First-principles data

MgHgZnS3 (space group P3m1) by PET-OMAD-S+D3(BJ) (machine-learned potential) → bulk elastic modulus 67 GPa